formula & space group & system & functional & result \\
\hline
ZrSnSe4 & - & two-dimensional structure & DFT-r2SCAN & work function 6.0 eV \\
orthorhombic IrCo6 & Cmcm & - & vdW-DF-cx & net magnetic moment 1.4 μB/atom \\
tetragonal SrCaTi2O6 & P4mm & cell parameters taken from SrPbTi2O6 & PW91 & theoretical smallest direct gap 2.458 eV \\
hexagonal Ni4GeSi & P-6m2 & - & DFT-PBE & density of states within about 0.2 eV of the Fermi level 0.578 states/eV per atom \\